Formula, Space group, Case, Functional, Remark, Result
La3AuAl3Si2, P31m, "neutral Al-on-Si antisite, 27-atom cell", MS2, -, density of states N(E) averaged over approximately EF ± 0.4 eV 0.432 states/eV per atom
HfZr3Cl8, Cm, -, MACE-MPA-0+D3(BJ) (machine-learned potential), -, arithmetic mean of the Voigt and Reuss shear moduli 17.03 GPa; VRH Young's modulus 44.17 GPa; max. Γ phonon freq. (computed cell) 303.3 1/cm; mixing enthalpy with respect to Fmm2 ZrCl2 and Fmm2 HfCl2 -2.742 meV/atom; Poisson's ratio (Hill) 0.297
monoclinic Sn2CuMnS6, #6, -, r2SCAN+rVV10, -, density of states N(E) averaged over approximately EF ± 0.4 eV 0.215 states/eV per atom; spin polarisation in the vicinity of the Fermi level 30.03 %; largest atomic spin magnetic moment 4.128 μB
hexagonal AuSrAs(11-20) surface, #187, 4.4 Å slab, HSE, -, electron affinity (EA) 2.80 eV
monoclinic HfCu2S3(100) surface, #11, 12.1 Å slab, r²SCAN, -, electron affinity (EA) 4.33 eV
orthorhombic Ag3AsSe4(100) surface, #31, 15.9 Å slab, revTPSS, doubtful: it includes the strain energy of another functional's geometry, specific surface energy 0.20 J m⁻²
orthorhombic CoFeLi2O4, #44, -, PET-OMat-S (machine-learned potential), -, max. Γ phonon freq. (computed cell) 668.0 1/cm; mixing enthalpy with respect to P63/mmc LiCoO2 and P63/mmc LiFeO2 15.13 meV/atom
tetragonal PdZrSc2, #123, -, SevenNet-0 (machine-learned potential), doubtful: it relaxed to a cell whose proportions differ from the given one's by over 8%, incompressibility 72 GPa